Simulation summary

Q: What does DFT (r2SCAN) give for Au2Ga (space group Cmc21, no. 36) (r2SCAN-optimized geometry with lattice parameters a < c < b)?
A: The mean Fermi velocity is 8.93 ×10⁵ m/s.

Q: What does DFT (r2SCAN) give for Ga2Zr (space group Cmmm, no. 65) (r2SCAN-optimized geometry with lattice parameters a < c < b)?
A: The mean Fermi velocity is 6.60 ×10⁵ m/s.

Q: What does hybrid DFT (HSE06) give for CNb2S MAX phase (geometry optimized at the r²SCAN level)?
A: The mean Fermi velocity is 6.81 ×10⁵ m/s.

Task: estimate the DFT-PBEsol result for Cu3Sn (space group P63/mmc, no. 194) (geometry optimized at the r²SCAN level).
Answer: mean Fermi velocity 10.4 ×10⁵ m/s

Task: estimate the LAK result for Mg2PdSr (space group Cmcm, no. 63) (r2SCAN-optimized geometry with lattice parameters a < c < b).
Answer: mean Fermi velocity 6.53 ×10⁵ m/s

Task: estimate the r²SCAN + spin-orbit coupling result for tetragonal dimolybdenum nitride (geometry optimized at the r²SCAN level) (remark: the lattice has imaginary phonons at 295 K in one or more functionals).
Answer: mean Fermi velocity 4.50 ×10⁵ m/s

Q: What does LAK give for D022 tantalum trialuminide (space group I4/mmm, no. 139) (geometry optimized at the r²SCAN level)?
A: The mean Fermi velocity is 4.59 ×10⁵ m/s.

Task: estimate the DFT (r2SCAN) result for LaSn2 (space group Cmmm, no. 65) (r2SCAN-optimized geometry with lattice parameters a < c < b).
Answer: mean Fermi velocity 6.84 ×10⁵ m/s

Task: estimate the LAK result for rock-salt YS (space group Fm-3m) (r2SCAN structure).
Answer: mean Fermi velocity 9.66 ×10⁵ m/s

Q: What does hybrid DFT (HSE06) give for Li4Ba3Sn8 (space group C2/m) (r2SCAN structure, axes b < c < a)?
A: The mean Fermi velocity is 4.87 ×10⁵ m/s.

Q: What does LAK give for BaMg2 (space group P63/mmc) (r2SCAN structure)?
A: The mean Fermi velocity is 4.27 ×10⁵ m/s.

Q: What does LAK give for La2Rh7 (space group R-3m, no. 166) (geometry optimized at the r²SCAN level)?
A: The mean Fermi velocity is 3.46 ×10⁵ m/s.

Task: estimate the DFT (r2SCAN) result for Ga3Rh (space group P42/mnm, no. 136) (geometry optimized at the r²SCAN level).
Answer: mean Fermi velocity 3.96 ×10⁵ m/s

Task: estimate the hybrid DFT (HSE06) result for BaAg (space group Pnma) (r2SCAN structure, axes b < c < a).
Answer: mean Fermi velocity 4.53 ×10⁵ m/s

Task: estimate the r²SCAN + spin-orbit coupling result for Chevrel-phase Mo6Se8Y (geometry optimized at the r²SCAN level).
Answer: mean Fermi velocity 1.53 ×10⁵ m/s

Q: What does hybrid DFT (HSE06) give for antiperovskite InNNi3 (geometry optimized at the r²SCAN level)?
A: The mean Fermi velocity is 6.28 ×10⁵ m/s.

Task: estimate the DFT-PBEsol result for Ni3N (space group P6322) (r2SCAN structure).
Answer: mean Fermi velocity 2.59 ×10⁵ m/s

Task: estimate the hybrid DFT (HSE06) result for GeTa3 (space group I-4, no. 82) (geometry optimized at the r²SCAN level).
Answer: mean Fermi velocity 2.31 ×10⁵ m/s

Task: estimate the hybrid DFT (HSE06) result for CGe3Y5 (space group P63/mcm, no. 193) (geometry optimized at the r²SCAN level).
Answer: mean Fermi velocity 2.73 ×10⁵ m/s

Task: estimate the LAK result for shandite-type Pb2Rh3Se2 (geometry optimized at the r²SCAN level).
Answer: mean Fermi velocity 3.86 ×10⁵ m/s

Task: estimate the DFT-PBEsol result for Al3Si2Y2 (space group C2/m, no. 12) (r2SCAN-optimized geometry with lattice parameters b < c < a).
Answer: mean Fermi velocity 6.88 ×10⁵ m/s

Task: estimate the DFT (r2SCAN) result for Co6Ge6Li (space group P6/mmm, no. 191) (geometry optimized at the r²SCAN level).
Answer: mean Fermi velocity 4.51 ×10⁵ m/s

Q: What does LAK give for Li2AgSn (space group Fm-3m) (r2SCAN structure) (remark: the lattice has imaginary phonons at 295 K in one or more functionals)?
A: The mean Fermi velocity is 10.9 ×10⁵ m/s.

Task: estimate the DFT-PBEsol result for CrB4 (chromium tetraboride) (space group Pnnm, no. 58) (relaxed using the r2SCAN functional, c the shortest axis and b the longest).
Answer: mean Fermi velocity 4.41 ×10⁵ m/s

Q: What does r²SCAN + spin-orbit coupling give for GaLuNi (space group Pnma, no. 62) (geometry optimized at the r²SCAN level, axis convention b < a < c)?
A: The mean Fermi velocity is 4.28 ×10⁵ m/s.

Q: What does LAK give for Lu4Ni13C4 (space group Cmmm) (r2SCAN structure, axes c < a < b)?
A: The mean Fermi velocity is 2.42 ×10⁵ m/s.

Q: What does DFT (r2SCAN) give for In2Rh3S2 (space group R-3m, no. 166) (geometry optimized at the r²SCAN level)?
A: The mean Fermi velocity is 3.84 ×10⁵ m/s.

Q: What does hybrid DFT (HSE06) give for LuNi4P2 (space group P42/mnm, no. 136) (geometry optimized at the r²SCAN level)?
A: The mean Fermi velocity is 3.75 ×10⁵ m/s.

Q: What does hybrid DFT (HSE06) give for B2 ruthenium monoaluminide (space group Pm-3m, no. 221) (geometry optimized at the r²SCAN level)?
A: The mean Fermi velocity is 8.67 ×10⁵ m/s.

Q: What does DFT (r2SCAN) give for Re3Ge7 (space group Cmcm) (r2SCAN structure, axes a < b < c)?
A: The mean Fermi velocity is 2.80 ×10⁵ m/s.

Task: estimate the DFT (r2SCAN) result for In4Sr (space group I4/mmm, no. 139) (geometry optimized at the r²SCAN level).
Answer: mean Fermi velocity 10.3 ×10⁵ m/s

Q: What does LAK give for Cr2Ti (space group Fd-3m, no. 227) (geometry optimized at the r²SCAN level)?
A: The mean Fermi velocity is 4.89 ×10⁵ m/s.